Rb-Au-Sn compound Rb5AuSn4 in Cm, monoclinic by r2SCAN => density 3.79 g/cm³, cohesive energy 2.34 eV/atom
NaCuO2 (sodium cuprate(III)) in Cmcm, orthorhombic by PBEsol, harmonic => lowest optical phonon at Γ (negative if imaginary) by PBEsol 102 cm⁻¹, highest phonon at Γ without the LO shift by PBEsol 668 cm⁻¹, lowest phonon among the waves that double the cell (negative if imaginary) by PBEsol 44 cm⁻¹, most imaginary phonon (negative, or 0 if there is none) by PBEsol 0 cm⁻¹, top of the phonon spectrum by PBEsol 723 cm⁻¹, mean phonon frequency by PBEsol 328 cm⁻¹
BaSrAgRuO5 in Pmmm, orthorhombic by r2SCAN => largest atomic moment 1.40 μB, magnetisation 0.00 T, lead of parallel spins over the best other order -145 meV per magnetic atom
K3Ir2O7 (potassium iridium oxide) in I4/mmm, tetragonal by r2SCAN => volume 13.5 Å³ per atom
La2Rh3IrSi4 in Ibam by r2SCAN => volume 17.6 Å³ per atom
RbAuF4 (rubidium tetrafluoroaurate(III)) in I4/mcm, tetragonal by HSE06 => net magnetic moment 0.00 μB per atom
LiLa2RuO6 (lithium lanthanum ruthenium oxide) in R-3, rhombohedral by r2SCAN => calculated least direct gap 1.32 eV
Hf6PoTe2 in P63/mcm, hexagonal by r2SCAN => net magnetic moment 0.00 μB per atom
SrTiO3 in R-3 by r2SCANh => calculated band gap 5.09 eV [experimental value: SrTiO3 (perovskite): band gap = 3.2 eV (indirect, approximate)]
Sc2ZrCl4 in C2/m by HSE06 => calculated band gap 0.60 eV
BaBiTeS2 in P21/m, monoclinic by r2SCAN+rVV10 => volume 29.7 Å³ per atom
Ba4Mg3(CO3)6(C2O4) in C2, monoclinic by PBE0 => calculated band gap 6.03 eV
Sr2Sb2O2S3 in C2, monoclinic by r2SCAN => net magnetic moment 0.00 μB per atom
Ca11N8 (calcium nitride) in P-1, triclinic by r2SCAN => density 2.58 g/cm³, energy above competing phases 151 meV/atom, cohesive energy 4.00 eV/atom
BaRh6P4 (barium rhodium phosphide) in I4/mmm, tetragonal by r2SCAN => volume 16.5 Å³ per atom
As2Se2S in P21/c, monoclinic by HSE06+D3 => volume 23.4 Å³ per atom
Ba2PbTiO6 in P4mm by r2SCANh => formation energy -2.66 eV per atom
YBe2Si2 in I4/mmm, no spin by r2SCAN => bulk modulus 102 GPa
Rb2CuAuF8 (rubidium copper gold fluoride) in Fmmm, orthorhombic by HSE06 => calculated least direct gap 3.43 eV
Zr5MnGe3 (zirconium manganese germanide) in P-62m, hexagonal by r2SCAN => calculated band gap 0.00 eV
CsCl-type GdAg by PBE => shear modulus 26 GPa, Young's modulus 68 GPa
MgHgTe2 in Pmc21 by r2SCAN+rVV10 => shear modulus 13 GPa, Young's modulus 34 GPa
Si(BO3)Cl in P-3, trigonal by HSE06 => calculated least direct gap 7.57 eV
CuV2O4 (copper vanadium oxide) in Fd-3m, cubic, double counting: following, kelvin: 600 by PBEsol+DMFT at 600 K, paramagnetic => paramagnet's gap by DMFT 0.0 eV, mass enhancement by DMFT 3.7, electronic heat capacity coefficient γ by DMFT, per formula unit 162.4 mJ/(mol K²), paramagnet's largest lasting local moment along one axis by DMFT 1.3 μB, largest instantaneous local moment along one axis by DMFT 1.75 μB